{"compound": "FeCaGe₂O₆", "space_group": "C2/c", "system": "(0 0 1)-oriented surface, 5.2 Å thick film", "method": "DFT (PBEsol)", "surface energy [J/m²]": 0.82}
{"compound": "InRh₃", "space_group": "I4/mmm", "system": "(1 0 0)-oriented surface, 7.9 Å thick film", "method": "r²SCAN+SOC", "surface energy [J/m²]": 1.97}